According to r²SCAN+rVV10, ordered Ta$_{0.5}$Nb$_{0.5}$Po$_3$ [Amm2, No. 38] has a shear modulus of 23 GPa and a Young modulus of 59 GPa.
According to r²SCAN+rVV10, cubic zirconium oxysulfide has a shear modulus of 59 GPa and a Young modulus of 157 GPa.